r2SCAN run on amorphous In-Ga-Zn oxide (In:Ga:Zn = 2:1:2), O atom (bonded to 1 In, 1 Ga and 2 Zn; to 1 In, 1 Ga and 1 Zn without the defect; 3.15 Å from the defect) at an O vacancy (charge 0; the missing O was bonded to 2 In, 1 Ga and 1 Zn; nearest metals Zn at 1.5 Å, In at 1.9 Å, Ga at 2.5 Å, In at 2.6 Å and Zn at 3.1 Å) (remark: not checked against measurements; a learned potential made the glass; with the core hole its sign may differ) finished: initial-state O 1s binding-energy shift (relative to its element's mean in the defect-free film) = 0.10 eV, initial-state O 1s binding-energy shift (relative to the same atom without the defect) = 0.07 eV
r2SCAN+rVV10 run on clean Si(001)-(2×1) surface, band of the twist of SiH2 bonded to C and Si (mixed with the rock of CH3 bonded to Si; one mode per cell) at the reacting site after the step SiH3CH3(g) → SiH2CH3* + H* (at the two atoms of one dimer (bare Si and bare Si)), supercell cross-section 2.4 nm² (remark: the product may have lower forms) finished: share of the named motion in the band = 68 %
HSE06 on r2SCAN+rVV10 geometries run on anatase TiO2 supercell of 16 formula units with 1 Sr and 2 Ta substituting for Ti, most favorable arrangement found, C2 symmetry, no external stress (remark: not checked against measurements) finished: computed band gap = 3.36 eV
r2SCAN run on orthorhombic-phase Hf0.5Zr0.5O2 with TiN(111) top and bottom electrodes, Hf atom (bonded to 7 O at 2.09 to 2.23 Å; 5.0 Å into the orthorhombic Hf0.5Zr0.5O2 from the electrode's outer plane that the polarization points towards) in a stack (remark: one small model of the interface; the stack's own moments are left out) finished: Bader charge of Hf (ground state) = 2.72 e
r2SCAN+rVV10 run on antiparallel bilayer of SnSe2 on HfSe2 with its upper layer shifted 7/12 of the cell's long diagonal from AbC CbA stacking, sites lettered from the bottom, anions in capitals, strained to a common lattice, AbC AcB is at 1/3 (remark: not checked against measurements) finished: energy relative to AbC AcB stacking = 15.33 meV per unit cell, interlayer spacing between the facing atomic planes = 3.260 Å, electrostatic potential step (vacuum above minus below) = -34.7 mV
r2SCAN+rVV10 run on free-standing rutile (P42/mnm) TiO2(110) slab with 4 cation layers, bare slab subjected to a biaxial strain of -2% (remark: the same calculation in HSE06 missed its lab check; the k-mesh can miss a band edge) finished: ionisation energy (from the bulk band edge, mean of both faces) = 7.65 eV
LC-ωPBE-D3(BJ)/SMD//B3LYP-D4 run on cleavage of the V–O bond by HCl in water for the VO(OH)2-OVO(OH)2 cluster model of V2O5, with 3 extra waters treated explicitly, 1 mol L⁻¹ preassembled etchant, metal first coordinates the incoming group (remark: this method missed its lab check; the metal has fewer neighbors than in many solids, so may react far more easily than its film; the metal may hold too few waters; ωB97M-V's barriers on metals are below measured ones; forms with a further bridge, which can be much lower, were left out) finished: Gibbs energy barrier at 25 °C (largest rise from the reactants or any minimum reached first) = 54.9 kJ/mol, log10 of the Eyring rate per bond in s⁻¹ (25 °C, 1 mol/L of preassociated etchant) = 3.2
(RPA+rSE)@PBEsol//r2SCAN+rVV10 run on reorganized form of the bare monoclinic HfO2 (001) facet after HF adsorption to a coverage of 11.4 nm⁻², reaction HF(g) → HF(surface, split or whole), 1.05 nm^2 surface supercell (remark: not checked against measurements; a rebuilt layer, which a real surface needn't reach; rSE may overbind here) finished: mean reaction energy (from zero up to this coverage) = -1.83 eV